Task: estimate the r2SCAN + spin-orbit coupling result for holes in SrB2S4 (space group P21/c).
Answer: Seebeck coefficient at 600 K (doping 1e+18 per cm³) 707 μV/K, Seebeck coefficient at 600 K (doping 1e+19 per cm³) 508 μV/K, Seebeck coefficient at 600 K (doping 1e+20 per cm³) 310 μV/K and Seebeck coefficient at 600 K (doping 1e+21 per cm³) 111 μV/K

Q: What does r2SCAN + spin-orbit coupling give for positive charge carriers (holes) in HP-bismuth(III) oxide?
A: The Seebeck coefficient at 600 K (doping 1e+18 per cm³) is 725 μV/K, the Seebeck coefficient at 600 K (doping 1e+19 per cm³) is 527 μV/K, the Seebeck coefficient at 600 K (doping 1e+20 per cm³) is 331 μV/K and the Seebeck coefficient at 600 K (doping 1e+21 per cm³) is 147 μV/K.

Q: What does HSE06 + spin-orbit coupling give for electron transport in sulphohalite (Na6(SO4)2ClF)?
A: The Seebeck coefficient at 600 K (doping 1e+18 per cm³) is -506 μV/K, the Seebeck coefficient at 600 K (doping 1e+19 per cm³) is -310 μV/K and the Seebeck coefficient at 600 K (doping 1e+20 per cm³) is -133 μV/K.

Q: What does HSE06 + spin-orbit coupling give for electrons in AuGaO2 (space group R-3m)?
A: The Seebeck coefficient at 600 K (doping 1e+18 per cm³) is -479 μV/K, the Seebeck coefficient at 600 K (doping 1e+19 per cm³) is -284 μV/K and the Seebeck coefficient at 600 K (doping 1e+20 per cm³) is -115 μV/K.

Q: What does HSE06 + spin-orbit coupling give for holes in Sn2B2O5 (space group P1)?
A: The Seebeck coefficient at 600 K (doping 1e+18 per cm³) is 746 μV/K, the Seebeck coefficient at 600 K (doping 1e+19 per cm³) is 548 μV/K, the Seebeck coefficient at 600 K (doping 1e+20 per cm³) is 348 μV/K and the Seebeck coefficient at 600 K (doping 1e+21 per cm³) is 140 μV/K.

Q: What does HSE06 + spin-orbit coupling give for electron transport in SnP2Se3S3 (space group R3, No. 146)?
A: The Seebeck coefficient at 600 K (doping 1e+18 per cm³) is -511 μV/K, the Seebeck coefficient at 600 K (doping 1e+19 per cm³) is -320 μV/K, the Seebeck coefficient at 600 K (doping 1e+20 per cm³) is -181 μV/K and the Seebeck coefficient at 600 K (doping 1e+21 per cm³) is -92 μV/K.

Q: What does HSE06 + spin-orbit coupling give for positive charge carriers (holes) in ferroelectric orthorhombic hafnia?
A: The Seebeck coefficient at 600 K (doping 1e+18 per cm³) is 762 μV/K, the Seebeck coefficient at 600 K (doping 1e+19 per cm³) is 564 μV/K, the Seebeck coefficient at 600 K (doping 1e+20 per cm³) is 369 μV/K and the Seebeck coefficient at 600 K (doping 1e+21 per cm³) is 194 μV/K.

Task: estimate the r2SCAN + spin-orbit coupling result for electrons in Cd2V2O7 (space group C2/m).
Answer: Seebeck coefficient at 600 K (doping 1e+18 per cm³) -732 μV/K, Seebeck coefficient at 600 K (doping 1e+19 per cm³) -534 μV/K, Seebeck coefficient at 600 K (doping 1e+20 per cm³) -338 μV/K and Seebeck coefficient at 600 K (doping 1e+21 per cm³) -159 μV/K

Q: What does HSE06 + spin-orbit coupling give for positive charge carriers (holes) in BaAl4O7 (space group C2/c, No. 15)?
A: The Seebeck coefficient at 600 K (doping 1e+18 per cm³) is 711 μV/K, the Seebeck coefficient at 600 K (doping 1e+19 per cm³) is 512 μV/K, the Seebeck coefficient at 600 K (doping 1e+20 per cm³) is 312 μV/K and the Seebeck coefficient at 600 K (doping 1e+21 per cm³) is 99 μV/K.

Q: What does HSE06 + spin-orbit coupling give for electron transport in Ba3HfSn2O9 (space group P-3m1, No. 164)?
A: The Seebeck coefficient at 600 K (doping 1e+18 per cm³) is -435 μV/K, the Seebeck coefficient at 600 K (doping 1e+19 per cm³) is -242 μV/K and the Seebeck coefficient at 600 K (doping 1e+20 per cm³) is -86 μV/K.

Task: estimate the r2SCAN + spin-orbit coupling result for electron transport in vacancy-ordered double perovskite rubidium hexabromopalladate (remark: The undoped crystal's own electrons and holes change the coefficient by 10 μV/K or more up to 10¹⁸ per cm³ at 600 K and up to 10¹⁹ at 900 K, and the second set's often at heavier doping and lower temperature too. Those values hang on the gap, and on giving electrons and holes the same relaxation time. r2SCAN usually makes a gap too narrow. HSE06 gives these bands a gap of 1.22 eV).
Answer: Seebeck coefficient at 600 K (doping 1e+18 per cm³) -390 μV/K, Seebeck coefficient at 600 K (doping 1e+19 per cm³) -375 μV/K, Seebeck coefficient at 600 K (doping 1e+20 per cm³) -193 μV/K and Seebeck coefficient at 600 K (doping 1e+21 per cm³) -58 μV/K

Q: What does r2SCAN + spin-orbit coupling give for positive charge carriers (holes) in Ag2CdSnSe3S (space group Cm, No. 8) (remark: The undoped crystal's own electrons and holes change the coefficient by 10 μV/K or more up to 10¹⁹ per cm³ at 600 K and up to 10²⁰ at 900 K, and the second set's often at heavier doping and lower temperature too. Those values, of which some even have their sign reversed, hang on the gap, and on giving electrons and holes the same relaxation time. r2SCAN usually makes a gap too narrow. HSE06 gives these bands a gap of 0.81 eV)?
A: The Seebeck coefficient at 600 K (doping 1e+18 per cm³) is -77 μV/K, the Seebeck coefficient at 600 K (doping 1e+19 per cm³) is 370 μV/K, the Seebeck coefficient at 600 K (doping 1e+20 per cm³) is 258 μV/K and the Seebeck coefficient at 600 K (doping 1e+21 per cm³) is 126 μV/K.

Q: What does HSE06 + spin-orbit coupling give for electron transport in PdPS (palladium phosphide sulfide) (space group Pbcn, No. 60)?
A: The Seebeck coefficient at 600 K (doping 1e+18 per cm³) is -681 μV/K, the Seebeck coefficient at 600 K (doping 1e+19 per cm³) is -483 μV/K, the Seebeck coefficient at 600 K (doping 1e+20 per cm³) is -286 μV/K and the Seebeck coefficient at 600 K (doping 1e+21 per cm³) is -102 μV/K.

Q: What does r2SCAN + spin-orbit coupling give for electron transport in SmAuSn (space group P6_3mc, No. 186) (remark: The undoped crystal's own electrons and holes change the coefficient by 10 μV/K or more up to 10²¹ per cm³ at 300 K, up to 10²¹ at 600 K and up to 10²¹ at 900 K, and the second set's often at heavier doping and lower temperature too. Those values hang on the overlap, and on giving electrons and holes the same relaxation time. r2SCAN can close a real gap. In the DFT code and without spin-orbit coupling, HSE06 gives these bands no gap)?
A: The Seebeck coefficient at 600 K (doping 1e+18 per cm³) is -19 μV/K, the Seebeck coefficient at 600 K (doping 1e+19 per cm³) is -20 μV/K, the Seebeck coefficient at 600 K (doping 1e+20 per cm³) is -28 μV/K and the Seebeck coefficient at 600 K (doping 1e+21 per cm³) is -56 μV/K.

Task: estimate the r2SCAN + spin-orbit coupling result for electron transport in Na5Y4Si4O16F (space group I-4, No. 82).
Answer: Seebeck coefficient at 600 K (doping 1e+18 per cm³) -502 μV/K, Seebeck coefficient at 600 K (doping 1e+19 per cm³) -307 μV/K and Seebeck coefficient at 600 K (doping 1e+20 per cm³) -131 μV/K

Task: estimate the HSE06 + spin-orbit coupling result for electrons in SrSi2O5 (space group Cmce).
Answer: Seebeck coefficient at 600 K (doping 1e+18 per cm³) -480 μV/K, Seebeck coefficient at 600 K (doping 1e+19 per cm³) -285 μV/K and Seebeck coefficient at 600 K (doping 1e+20 per cm³) -115 μV/K